Computed values

When Pt$_{12}$AgZn$_3$ (P4/mmm) is calculated with r2SCAN+SOC, the average DOS within approximately ±0.4 eV of the Fermi level is 0.751 states/eV per atom.
When La substituting for Sr (14-fold site) in Sr5Al6 (P-6m2) (1 in 20) is calculated with DFT (PBEsol), the average DOS within approximately ±0.4 eV of the Fermi level is 0.592 states/eV per atom.
We ran OFR2 on Mg$_3$NiIn$_3$Ge$_2$(10-10) surface (P-62m) (18.8-Å-thick slab) (remark: doubtful: it includes the strain energy of another functional's geometry) and found that its γ$_{surf}$ is 0.65 J m-2.
When Ga$_8$PAs$_4$Sb$_3$ (R3m) is calculated with DFT (PBEsol), the computed energy separation between the highest filled and lowest empty states is 0.000 eV.
We ran DFT (PBEsol) on a neutral vacant cadmium site ($\mathrm{Va_{Cd}}$) (site 2 of 3) in MgCd$_6$ZnSe$_8$ (P-42m) (32-atom host supercell, chemical potentials taken from the elemental phases) (remark: doubtful) and found that its E$_{form}$ is 3.40 eV.
We ran DFT (PBEsol) on a neutral Pd-on-Al antisite (4-fold site) in LaPd2Al2 (P4/nmm) (30-atom cell) and found that its average DOS within approximately ±0.4 eV of the Fermi level is 0.686 states/eV per atom.
When a carbon substitutional on phosphorus ($\mathrm{C_{P}}$) (site 1 of 2) in MgPtP (Pmc2$_1$) (1 of 8 replaced) is calculated with r2SCAN meta-GGA, the average DOS within approximately ±0.4 eV of the Fermi level is 0.202 states/eV per atom.
We ran DFT (PBEsol) on CdZnSe$_2$(100) surface (Pmn2$_1$) (6.2-Å-thick slab) and found that its γ$_{surf}$ is 0.34 J m-2.
When Zr$_2$S$_3$Se (C2/m) is calculated with HSE06+D3(BJ), the computed largest gap near E$_F$ is 1.072 eV and the computed energy separation between the highest filled and lowest empty states is 1.072 eV.
When a neutral vacant tin site ($\mathrm{Va_{Sn}}$) (site 2 of 3) in Sn$_5$STe$_4$ (C2/m) (30 atoms per supercell) is calculated with r2SCAN meta-GGA, the mean radial displacement of the defect's first coordination shell (positive outward) is -0.005 angstrom and the maximum host-atom displacement is 0.267 angstrom.
When InSbS (C2/m) is calculated with rVV10, the computed largest gap near E$_F$ is 0.623 eV and the computed energy separation between the highest filled and lowest empty states is 0.623 eV.
We ran MACE-MPA-0 (machine-learned potential) on KNaCu2Te2 (P-3m1) and found that its volume per atom is 27.4 Å3/atom.